Within DFT-r2SCAN, the Y-Hf-Pt-Ga compound Y$_2$HfPt$_4$Ga$_3$ (P$\bar{4}$m2) is found to have a N(E$_F$) of 0.63 per eV per atom.
the Y-Ni-Cu compound Y$_2$NiCu$_3$ (Pmm2) was studied in DFT-r2SCAN, where its N(E$_F$) equals 0.65 per eV per atom.
zirconium manganese germanide (Zr$_4$Mn$_7$Ge$_6$) (Im$\bar{3}$m) was studied in DFT-r2SCAN, where its N(E$_F$) equals 0.57 per eV per atom.
the V-W-Cr compound V$_4$W$_5$Cr (P4/mmm) was studied in DFT-r2SCAN, where its N(E$_F$) equals 0.58 per eV per atom.
strontium gold tin germanide (SrAu$_2$SnGe) (P4/nmm) was studied in DFT-r2SCAN, where its N(E$_F$) equals 0.34 per eV per atom.
Within DFT-r2SCAN, strontium indium germanide (Sr$_4$In$_3$Ge) (Pmm2) is found to have a N(E$_F$) of 0.27 per eV per atom.
Within DFT-r2SCAN, the La-Au compound LaAu$_5$ (P6/mmm) is found to have a N(E$_F$) of 0.42 per eV per atom.
Within DFT-r2SCAN, the Mo-Ga-Al compound MoGaAl (P1) is found to have a N(E$_F$) of 0.27 per eV per atom.
plutonium osmium boride (PuOsB$_4$) (Cmmm) was studied in DFT-r2SCAN, where its N(E$_F$) equals 0.32 per eV per atom.
Within DFT-r2SCAN, the Ba-Ag compound Ba$_5$Ag$_3$ (I4/mcm) is found to have a N(E$_F$) of 0.76 per eV per atom.
Within DFT-r2SCAN, Ba$_2$Au$_4$Ge$_3$As (P$\bar{4}$m2) is found to have a N(E$_F$) of 0.44 per eV per atom.
Within DFT-r2SCAN, ErRh2Si2 (erbium rhodium silicide) (I4/mmm) is found to have a N(E$_F$) of 0.42 per eV per atom.